With r²SCAN with HSE06 band edges, we obtain for crystalline TiZrC2 on amorphous ZrO2 (remark: a learned potential made the glass; doubtful) a hole barrier of 3.217 eV. With r²SCAN with HSE06 band edges, we obtain for crystalline Hf3ScN4 on amorphous HfO2 (remark: a learned potential made the glass; doubtful) a hole barrier of 4.57 eV. Calculations on a film of YP(100) on Bi12GeO20(110) with r²SCAN+rVV10 with HSE06 band edges (remark: this method failed a lab check: a barrier's change between two metals on one substrate) yield a hole barrier of 2.50 eV. Calculations on crystalline TaYN2 on an Al2O3 substrate, interfacial oxygen 4.5 nm⁻² with r²SCAN with HSE06 band edges (remark: a learned potential made the glass; doubtful) yield a hole barrier of 4.418 eV. With r²SCAN with HSE06 band edges, we obtain for BaPt on amorphous SiO2 (remark: a learned potential made the glass; doubtful) a hole barrier of 6.368 eV. With r²SCAN with HSE06 band edges, we obtain for Pt3Co on a SiO2 substrate (remark: a learned potential made the glass; doubtful) a hole barrier of 4.158 eV. With r²SCAN with HSE06 band edges, we obtain for crystalline Mo3Nb on a ZrO2 substrate, interfacial oxygen 7 nm⁻² (remark: a learned potential made the glass; doubtful) a hole barrier of 3.676 eV. With r²SCAN with HSE06 band edges, we obtain for Ag3Y on a SiO2 substrate (remark: a learned potential made the glass; doubtful) a hole barrier of 5.648 eV. With r²SCAN with HSE06 band edges, we obtain for crystalline Hf3Al on amorphous HfSiO4 with 2 O/nm² between them (remark: a learned potential made the glass; doubtful) a hole barrier of 4.772 eV. Calculations on largely disordered LuW on an Al2O3 substrate, interfacial oxygen 4.5 nm⁻² with r²SCAN with HSE06 band edges (remark: a learned potential made the glass; doubtful) yield a hole barrier of 5.12 eV. With r²SCAN with HSE06 band edges, we obtain for Mo3Nb on a HfO2 substrate (remark: a learned potential made the glass; doubtful) a hole barrier of 4.018 eV. Calculations on crystalline TaZrC2 on amorphous ZrO2 with r²SCAN with HSE06 band edges (remark: a learned potential made the glass; doubtful) yield a hole barrier of 3.989 eV. Calculations on crystalline Al on an Al2O3 substrate, interfacial oxygen 2 nm⁻² with r²SCAN with HSE06 band edges (remark: a learned potential made the glass; doubtful) yield a hole barrier of 5.102 eV. With r²SCAN with HSE06 band edges, we obtain for crystalline AlHf on amorphous HfSiO4 with 4.5 O/nm² between them (remark: a learned potential made the glass; doubtful) a hole barrier of 4.829 eV. With r²SCAN with HSE06 band edges, we obtain for W3Ru on a SiO2 substrate (remark: a learned potential made the glass; doubtful) a hole barrier of 4.987 eV. Calculations on BeCo on a ZrO2 substrate with r²SCAN with HSE06 band edges (remark: a learned potential made the glass; doubtful) yield a hole barrier of 3.743 eV. Calculations on Si(100) covered by Ta2O5 with r²SCAN with dielectric-dependent hybrid r²SCAN band edges (remark: a learned potential made the glass; this method failed its lab check) yield a hole barrier of 4.13 eV and a photoemission threshold of 1.54 eV. In experiments on the interface of Si with Ta2O5, the valence band offset is 3.25 eV (Si's edge is the higher, film, XPS). With r²SCAN with hybrid band edges, we obtain for amorphous Al0.8Er0.2O1.5 on 4H-SiC (remark: a learned potential made the glass; 4f levels left out) a hole barrier of 2.636 eV. With r²SCAN with hybrid band edges, we obtain for GaN covered by Sc0.8Zn0.2O1.4 (remark: a learned potential made the glass) a hole barrier of 0.891 eV. Calculations on Co3Os on a SiO2 substrate with r²SCAN with HSE06 band edges (remark: a learned potential made the glass; doubtful) yield a hole barrier of 4.96 eV. Calculations on Ni3Nb on a ZrO2 substrate with r²SCAN with HSE06 band edges (remark: a learned potential made the glass; doubtful) yield a hole barrier of 3.699 eV. Calculations on crystalline Ir on a HfSiO4 substrate, interfacial oxygen 4.5 nm⁻² with r²SCAN with HSE06 band edges (remark: a learned potential made the glass; doubtful) yield a hole barrier of 2.927 eV. Calculations on GaN covered by Lu0.8Hf0.2O1.6 with r²SCAN with hybrid band edges (remark: a learned potential made the glass) yield a hole barrier of 1.361 eV. Calculations on 4H-SiC covered by Si0.6Hf0.4O1.22N0.52 with r²SCAN with hybrid band edges (remark: a learned potential made the glass) yield a hole barrier of 1.403 eV.